First-principles data

NbPS [Immm], r2SCAN structure, axes a < b < c by PBEsol -> areal ballistic conductance for transport normal to the (001) plane 0.230 ×10¹⁵ S/m², areal ballistic conductance for transport normal to the (100) plane 0.377 ×10¹⁵ S/m², areal ballistic conductance for transport normal to the (010) plane 0.414 ×10¹⁵ S/m², areal ballistic conductance for transport normal to the (110) plane 0.423 ×10¹⁵ S/m², areal ballistic conductance for transport normal to the (101) plane 0.371 ×10¹⁵ S/m², areal ballistic conductance for transport normal to the (011) plane 0.407 ×10¹⁵ S/m²
Σ3 [11̄0] (111̄)/(1̄1̄5) asymmetrical tilt grain boundary in diamond-structure silicon by r2SCAN (remark: not checked against measurements; a lower structure may exist) -> work of separation 2.50 J m-2